Simulation summary

1. In4As3P in Pmm2, Mg on In's site: the study of a defect (r²SCAN+rVV10, against HSE06's band edges) defect formation energy at mid-gap under the most favorable growth conditions 0.60 eV, defect formation energy E_f (most stable site, EF at mid-gap, growth conditions favoring the defect) 0.60 eV
2. massicot (lead monoxide), Rb dopant on a Pb site: the study of a defect (r²SCAN+rVV10, against HSE06's band edges, with one trapped carrier's self-interaction removed) defect formation energy at mid-gap under the most favorable growth conditions 0.41 eV
3. trigonal Ca2MgO3 in P-3m1, No. 164, Zn interstitial: the study of a defect (r²SCAN, against HSE06's band edges) defect formation energy at mid-gap under the most favorable growth conditions 3.39 eV, energy to form the interstitial from its elemental reservoir at a mid-gap Fermi level 3.39 eV
4. BiIn3S4 in Cc, interstitial As: the study of a defect (r²SCAN+rVV10, against HSE06's band edges) defect formation energy at mid-gap under the most favorable growth conditions 0.98 eV, energy to form the interstitial from its elemental reservoir at a mid-gap Fermi level 0.69 eV